Na2Ga2Se3Te (P3m1) was studied in DFT (LDA), where its formation energy equals -0.22 eV/atom. In2Cu (Fm-3m) was studied in DFT (r2SCAN), where its volume equals 20.7 Å³/atom. Within DFT (PBE), Sn4SiGe3 (P3m1) (+1.5% biaxial strain in the (0001) plane) is found to have a calculated band gap of 0.00 eV. Within SevenNet-0+D3(BJ) (machine-learned potential), Cu2AlGaO4 (P-3m1) is found to have an elastic constant C44 of 21.57 GPa, a Poisson's ratio (Hill average) of 0.351, a longitudinal speed of sound in a polycrystal of 6.620 km/s, a transverse speed of sound in a polycrystal of 3.169 km/s and an elastic Debye temperature of 484.0 K. Sc4InN5 (R-3m) (-1.5% biaxial strain in the (0001) plane) was studied in DFT (PBEsol), where its lattice constant a equals 3.150 Å, its lattice constant c equals 39.14 Å, its density equals 5.401 g/cm³, its mean distance to the nearest neighbour equals 2.228 Å, its shortest distance from N to its first shell of neighbours equals 2.207 Å and its longest distance from N to its first shell of neighbours equals 2.286 Å. Within PBE+D3(BJ), BiSbS2 (P3m1) (+3.6% biaxial strain in the (0001) plane, other dimensions held) is found to have a mean distance to the nearest neighbour of 2.824 Å, a shortest distance from S to its first shell of neighbours of 2.757 Å and a longest distance from S to its first shell of neighbours of 3.033 Å. Within DFT (r2SCAN), WRe2 (P-3m1) is found to have a density of states within about 0.2 eV of the Fermi level of 0.810 states/eV per atom. Li2AuBi (Fm-3m) was studied in DFT (PBEsol), where its density of states within about 0.2 eV of the Fermi level equals 0.293 states/eV per atom and its mean Fermi velocity equals 11.09 10⁵ m/s.